Computed values

We ran r²SCAN+rVV10 on a top Ni atom (originally bonded to 5 Cl) carrying 1 N2H4 on NiCl2(10-14) (1.44 nm² cell) and found that its Bader charge of the Ni atom is 1.12 e, its total Bader charge of the ligands is 0.17 e, its Δz(Ni), outward positive is 0.23 Å, its shortest Ni-surface bond distance, d_min is 2.37 Å and its number of remaining Ni–surface bonds is 5.